B2GP-PLYP-D3(BJ)//ωB97X-D3(BJ) run on gas-phase dissociative electron attachment e⁻ + BMe(OEt) → B(OEt) + CH3⁻ (remark: not checked against measurements) finished: thermochemical threshold energy at 0 K = 2.43 eV
HSE06 on r2SCAN+rVV10 geometries run on a (100) superlattice of rutile TiO2 and HfO2, 3 and 3 cation planes in turn, stress-free, space group P2 (remark: not checked against measurements) finished: computed band gap = 3.81 eV
r2SCAN run on monoclinic HZO (HfZrO4) [Pc, monoclinic], vacancy–H complex (V(O)–H(i)), polar orthorhombic phase, alternating Hf/Zr (001) layers, charge state -3, O site coordinated by 2 Zr (2.04–2.16 Å) and 1 Hf (2.13 Å) (remark: such values missed their lab check) finished: initial-state O 1s binding-energy shift from the perfect crystal (one atom 3.4 Å from the defect's centre, the lower in value of 2 sorts there) = -0.56 eV, initial-state O 1s binding-energy shift from the perfect crystal (one atom 3.4 Å from the defect's centre, the higher in value of 2 sorts there) = -0.27 eV, initial-state O 1s binding-energy shift from the perfect crystal (one atom 3.7 Å from the defect's centre) = -0.77 eV, initial-state O 1s binding-energy shift from the perfect crystal (one atom 4.1 Å from the defect's centre) = -0.78 eV, initial-state O 1s binding-energy shift from the perfect crystal (one atom 4.3 Å from the defect's centre, the lower in value of 2 sorts there) = -0.69 eV, initial-state O 1s binding-energy shift from the perfect crystal (one atom 4.3 Å from the defect's centre, the higher in value of 2 sorts there) = -0.57 eV
r2SCAN run on w-AlN with 4.17% P on the anion sublattice, no external stress, supercell composition Al48P2N46 finished: longitudinal sound speed along c at open circuit = 11.07 km/s